DFT results

- ScAlN2 (space group P3m1), neutral nitrogen monovacancy (site 7 of 8), 48-atom simulation cell, with respect to the elemental phases: PET-OMat-S+D3(BJ) (machine-learned potential) formation energy E_f 3.6 eV